First-principles data

r²SCAN predicts that cleavage fracture on a (111) plane decorated with In_Ir substitutional defects in Ir [#225] (3.91 In per nm² or 1 per 4 primitive cells of the plane, neutral cell, cut between atomic planes 2.22 Å apart) (remark: this method missed its lab check) has a change in relaxed cleavage energy per indium atom (energy of segregation from the crystal to the cleaved surface, negative means embrittlement) of -1.56 eV and a relative change in relaxed cleavage energy compared with the pristine crystal of -19.4 %.
PBEsol on rescaled r²SCAN geometries gives cleavage fracture on a (100) plane decorated with In_Mo substitutional defects in Mo [#229] (2.52 In per nm² or 1 per 4 primitive cells of the plane, neutral cell, cut between atomic planes 1.58 Å apart) (remark: the same calculation in r2SCAN missed its lab check; may be of another magnetic state) a change in relaxed cleavage energy per indium atom (energy of segregation from the crystal to the cleaved surface, negative means embrittlement) of -3.01 eV and a relative change in relaxed cleavage energy compared with the pristine crystal of -17.4 %.